Calculated properties

Zn₆S₅Te in Cm, no. 8, uniaxial strain ∥ [010]: +1% / r2SCAN+D4 / V/N 20.8 A^3/atom
Cu₂HgSiSTe₂Se in Cm, no. 8 / WC / V/N 24.4 A^3/atom
MgZn₃Se₃Te in P3m1, no. 156, (11-20) in-plane biaxial strain of -1% / PET-OMAD-S (machine-learned potential) / V/N 24.5 A^3/atom
Mg₂Sb₂SeS₃I₂ in Cm, no. 8 / PBEsol / V/N 24.9 A^3/atom
Ta₄Al in I4/m, no. 87 / PBEsol / V/N 17.5 A^3/atom
GaAlIn2PAs3 in Pmm2 / SevenNet-l3i5+D3(BJ) (machine-learned potential) / V/N 24.8 A^3/atom
RuRhZnSn in F-43m / r2SCAN+rVV10 / V/N 14.8 A^3/atom
Ca₂Mg₃InZn₆ in I4mm, no. 107 / r2SCAN / V/N 19.8 A^3/atom